First-principles data

At the r²SCAN level, As at the Te position (As$_\text{Te}$) in CaAl$_2$Te$_4$ (I422) (1 in every 16 substituted) shows an a-axis length of 8.115 Å, a length of lattice vector c of 6.704 Å, an average of the 2 shortest interatomic distances from the doping site of 2.432 Å and a relative change in mean atomic volume of -1.815 %.

At the r²SCAN level, Sb at the Te position (Sb$_\text{Te}$) (site 1 of 5) in Pb$_7$HgTe$_8$ (Pmmm) (1 in every 16 substituted) shows an a-axis length of 4.564 Å, a lattice constant b of 6.479 Å, a length of lattice vector c of 18.29 Å, an average of the 6 shortest interatomic distances from the doping site of 3.161 Å and a relative change in mean atomic volume of -0.829 %.

At the r²SCAN level, Sc at the Zr position (Sc$_\text{Zr}$) in Zr$_2$Pd$_9$Al (P4/mmm) (1 in every 4 substituted) shows an a-axis length of 3.970 Å, a length of lattice vector c of 11.77 Å, an average of the 12 shortest interatomic distances from the doping site of 2.816 Å and a relative change in mean atomic volume of -0.288 %.

According to r²SCAN, Ga at the In position (Ga$_\text{In}$) (site 1 of 2) in InSb (Cmcm) (doped with 16.7% gallium) has an a-axis length of 6.008 Å, a lattice constant b of 6.121 Å, a length of lattice vector c of 18.33 Å, an average of the 8 shortest interatomic distances from the doping site of 3.223 Å and a relative change in mean atomic volume of -2.243 %.

At the GGA-PBEsol level, a slab model of the (010) surface of Ca$_2$PbSnO$_6$ (thickness ≈ 12 Å, indices referred to the ordered cell) shows an a-axis length of 5.581 Å, a lattice constant b of 9.771 Å, a ⟨d$_{NN}$⟩ of 2.101 Å and a distance between the outermost atomic planes of 10.82 Å.

According to r²SCAN, CsTlIn$_2$I$_4$ (P2/m) has an a-axis length of 8.830 Å, a lattice constant b of 5.089 Å and a length of lattice vector c of 8.846 Å.

According to r2SCAN+D3(BJ), As substituting for S in NbMoSSe3 (Pmm2) (1 in 4) has an a-axis length of 3.370 Å, a lattice constant b of 12.63 Å, a length of lattice vector c of 5.817 Å, an average of the 3 shortest interatomic distances from the doping site of 2.558 Å and a relative change in mean atomic volume of 0.225 %.

At the r²SCAN level, CaAu$_2$Zn$_5$ (Immm) shows an a-axis length of 3.852 Å, a lattice constant b of 7.412 Å, a length of lattice vector c of 10.13 Å, a crystal density of 8.734 g/cm³, a ⟨d$_{NN}$⟩ of 2.641 Å and a closest atom–atom distance of 2.566 Å.

According to r²SCAN, N substituting for S in Sc4ZnS2 (P21/m) (1 in 8) has an a-axis length of 3.619 Å, a lattice constant b of 12.42 Å, a length of lattice vector c of 6.192 Å, an average of the 6 shortest interatomic distances from the doping site of 2.291 Å and a relative change in mean atomic volume of -2.884 %.

According to r²SCAN, Co2PtTe4 (I41/amd) has an a-axis length of 7.602 Å and a length of lattice vector c of 10.73 Å.

According to r²SCAN, Si at the P position (Si$_\text{P}$) in AgZnPO$_4$ (I-4) (1 in every 5 substituted) has an a-axis length of 5.148 Å, a length of lattice vector c of 7.408 Å, an average of the 4 shortest interatomic distances from the doping site of 1.631 Å and a relative change in mean atomic volume of -1.111 %.

According to GGA-PBEsol, the barium manganese rhodium phosphide BaMnRhP2 (I-4m2) has an a-axis length of 3.913 Å and a length of lattice vector c of 12.09 Å.